We ran GFN1-xTB (tight binding) on NbW6 in C2/m (+1% biaxial strain in the (001) plane) and found that its strain energy per atom is 6.241 meV atom⁻¹ and its direction-averaged in-plane stress σip (positive for tension) is 5.768 GPa.

We ran PBE on cubic ordered Mg0.75Cd0.25Te in P-43m ([001]–[110] shear strain: +1.12%) and found that its strain energy per atom is 0.237 meV atom⁻¹ and its shear stress is 0.197 GPa.

When tetragonal ordered Ge0.5Si0.5O2 in I-4 (-1% [001] uniaxial strain) is calculated with PET-OMat-S (machine-learned potential), the strain energy per atom is 0.296 meV atom⁻¹ and the axial stress under uniaxial loading (tensile positive) is -0.563 GPa.

We ran Stillinger-Weber (force field) on trigonal ordered Hg0.5Zn0.5Se in P3m1 (-1% [0001] uniaxial strain) and found that its strain energy per atom is 0.507 meV atom⁻¹ and its axial stress under uniaxial loading (tensile positive) is -0.639 GPa.

We ran MEAM (force field) on 3C-aluminium nitride (-2% [001] uniaxial strain) and found that its strain energy per atom is 1.306 meV atom⁻¹ and its axial stress under uniaxial loading (tensile positive) is -1.902 GPa.

When zinc blende carborundum (-1% [001] uniaxial strain) is calculated with r2SCAN, the strain energy per atom is 1.134 meV atom⁻¹ and the axial stress under uniaxial loading (tensile positive) is -3.436 GPa.

We ran PET-OMAD-S (machine-learned potential) on hexagonal silicon(IV) oxide (SiO2) in P6422 (+1% uniaxial deformation along [11-20], cell otherwise fixed) and found that its strain energy per atom is 0.808 meV atom⁻¹ and its axial stress under uniaxial loading (tensile positive) is 1.878 GPa.

When β-disodium disulfide in P63/mmc (+1% biaxial strain parallel to (0001)) is calculated with PET-OMat-S (machine-learned potential), the strain energy per atom is 0.986 meV atom⁻¹ and the direction-averaged in-plane stress σip (positive for tension) is 0.684 GPa.

We ran r2SCAN on monoclinic N2 O1 Si1 Ti1 in P21 (under biaxial strain of +4.5% in the (001) plane, other dimensions fixed) (remark: doubtful) and found that its strain energy per atom is 50.22 meV atom⁻¹.

When tetragonal strontium titanium trioxide in I4/mcm (+2% uniaxial deformation along [001], cell otherwise fixed) is calculated with PET-OMat-S (machine-learned potential), the strain energy per atom is 4.314 meV atom⁻¹ and the axial stress under uniaxial loading (tensile positive) is 5.513 GPa.

We ran PET-OMAD-S (machine-learned potential) on cubic Bi1 Ga4 Sb3 in P-43m (+2.4% biaxial strain parallel to (001)) and found that its strain energy per atom is 6.361 meV atom⁻¹ and its direction-averaged in-plane stress σip (positive for tension) is 1.443 GPa.

When tetragonal Lu1 Nb1 O8 Si2 in I-4m2 (+1.5% biaxial strain parallel to (001)) is calculated with PBE, the strain energy per atom is 5.103 meV atom⁻¹ and the direction-averaged in-plane stress σip (positive for tension) is 4.711 GPa.